First-principles data

Crystal & System & Functional & Remark & ε(+4/+3) − E_VBM, a-InGaZnO4 [eV] \\
\hline
an O vacancy with added N near the interface of amorphous SiO2 on amorphous InGaZnO4 & 2.2 Å into the amorphous InGaZnO4 from interface 1 & HISS & one site in one model; a metastable level in HSE06; a nearby site is lower; a lower state of another sort isn't counted; includes a wider rearrangement of the stack; an unsure charge correction; the same calculation in HSE06 missed its lab check & 2.45 \\